DFT results

crystal & space group & case & theory & remark & result \\
\hline
4H-SiC & P63mc & Mg on Si's site next to interstitial C, on the quasi-cubic site of Si, net spin 0 μB at charge +2 and 1 μB at charge +1, in a metastable form at charge +2 & r2SCAN & it has rearranged away from the named sites; the same atoms are lower as another defect; this method missed its lab check & transition level above valence band (+2/+1) 0.04 eV; transition level below conduction band (+2/+1) 2.57 eV \\
a 6-layer stack of MoS2 in AbA BcB CaC BcB CaC BcB stacking & - & sites lettered from the bottom, anions in capitals & optB86b-vdW & not checked against measurements; this method probably binds layers somewhat too strongly & interlayer binding energy (per interface) 25.23 meV/Å² \\
inward diffusion of boron at the Si-terminated (10$\bar{1}$1) face of hexagonal MoSi$_2$ & - & 1.4 B/nm², most stable surface site → most stable subsurface site within the top 2.15 Å & BEEF-vdW + harmonic transition-state theory on rescaled rev-vdW-DF2 geometries and vibrations & not checked against measurements & log10 of the rate constant in s⁻¹ (200 °C) 0.3; log10 of the rate constant in s⁻¹ (300 °C) 2.6; log10 of the rate constant in s⁻¹ (400 °C) 4.2 \\
alpha-quartz GeO2 & P3121 & Li on Ge's site, in the growth that favours it most, with chemical potentials relative to the elements of -3.34 eV for Li and -3.08 eV for Ge & r²SCAN with HSE06 band edges & an unsure finite-size correction; not checked against measurements & formation energy with Fermi level at valence band top (charge -3) 17.34 eV \\
ruthenium (Ru) & P6$_3$/mmc, #194 & sulfur diffusing interstitially, 1 bar S$_2$ atmosphere, fastest transport direction, lying in the (001) plane, ideal dilute solution assumed, compound formation excluded & PBEsol + harmonic transition-state theory on rescaled r²SCAN geometries and vibrations & not checked against measurements; the small cell strains the interstitial, raising its energy; the small cell strains the saddle, raising its energy & log10 of the permeability in atoms/(m s) (100 °C) -38.7; log10 of the permeability in atoms/(m s) (400 °C) -13.8; log10 of the permeability in atoms/(m s) (800 °C) -2.1 \\
wurtzite aluminum nitride & P6$_3$mc, #186 & K$_{\mathrm{Al}}$, charge +1, spin 3/2, about C3v symmetry, nucleus: Al with 4 N at 1.88 to 1.90 Å, 3.25 Å from the atom with the most spin, mean of 3 alike & HSE06 & a state with opposed spins is lower; the ground state is unsure; the isotropic part lacks core polarization & principal ²⁷Al hyperfine value (smallest in size) 0.11 MHz; principal ²⁷Al hyperfine value (middle in size) 0.18 MHz; principal ²⁷Al hyperfine value (largest in size) 0.94 MHz \\
gaseous La(OH)(OEt)2 & - & name: diethoxo(hydroxo)lanthanum & r²SCAN-D4//ωB97X-D3(BJ) & not checked against measurements & vertical ionization energy 8.23 eV; adiabatic ionization energy 7.92 eV; vertical electron affinity 0.38 eV; adiabatic electron affinity 0.46 eV; anion vertical detachment energy 0.57 eV \\
amorphous indium gallium zinc oxide with an atomic ratio of In:Ga:Zn = 2:1:3 & - & O atom (bonded to 2 In and 2 Zn; 3.32 Å from the defect) at an O vacancy holding one H (charge -1; as H on metal; the missing O was bonded to 2 In and 2 Zn; nearest metals Zn at 1.5 Å, In at 1.7 Å, Zn at 2.1 Å, In at 2.5 Å and In at 3.5 Å) & HSE06 on r²SCAN geometries & such values missed their lab check; a learned potential made the glass; it may ionize in a larger cell; metals trap two of the electrons, and in HSE06 such forms are almost never as stable as charge +1; the sign means little, as η is near 1 & quadrupole coupling C_Q of ¹⁷O -1.98 MHz \\
O interstitial in low-density amorphous InGaZnO$_4$ (5.53 g/cm³) & - & at a site where it rests at charge 0 as a peroxide ion, with O bonded to Ga at 1.86 Å, and O bonded to Zn at 2.12 Å, Zn at 2.14 Å, In at 2.22 Å, Fermi level at the conduction band minimum, against ½O2 & HSE06 & a learned potential made the glass; not checked against measurements, and a related check on crystals missed; a single hole may be bound too weakly; one site in one model & formation energy (charge -1) -0.04 eV \\
rocksalt-structured AlN with 16.7% of its cation sites taken by Ca and 16.7% by Ge & - & zero pressure, one Al$_{32}$Ca$_8$Ge$_8$N$_{48}$ SQS & HSE06 on r²SCAN+rVV10 geometries & this method missed its lab check & calculated band gap (counting any defect levels) 3.12 eV \\
reaction TiCp2* → Ti(Cp)* + (Cp)* on Si-terminated C49-TiSi2(021) (axes a < c < b) & - & - & harmonic transition-state theory on optB88-vdW//rev-vdW-DF2 & the same calculation in rev-vdW-DF2 missed its lab check on barriers; the surface itself rearranges & log10 of the forward rate constant in s⁻¹ (200 °C) 6.0; log10 of the forward rate constant in s⁻¹ (300 °C) 7.4; log10 of the forward rate constant in s⁻¹ (400 °C) 8.4 \\
amorphous indium gallium zinc oxide with an atomic ratio of In:Ga:Zn = 1:4:1 & - & O atom (neighbours Ga at 1.79 Å (which has 4 O), Ga at 1.88 Å (5 O), Ga at 2.21 Å (5 O); 3.57 Å from the defect) at an O vacancy (charge +2; the missing O was bonded to 1 In, 2 Ga and 1 Zn; nearest metals In at 2.4 Å, Ga at 2.5 Å, Zn at 2.7 Å, Ga at 2.8 Å and Zn at 3.2 Å), 1 eV broadening applied, energy calibrant: measured ZnO peak & r²SCAN with a full core hole & such values missed their lab check; a learned potential made the glass; includes a lasting rearrangement of the glass & onset of the O K-edge absorption (where the cross-section reaches 0.25 Mb) 531.92 eV; centroid of the O K-edge absorption (over 528 to 548 eV) 538.75 eV; peak energy of the O K-edge absorption (1st of 3 peaks) 534.1 eV; peak energy of the O K-edge absorption (2nd of 3 peaks) 538.5 eV; peak energy of the O K-edge absorption (3rd of 3 peaks) 542.5 eV \\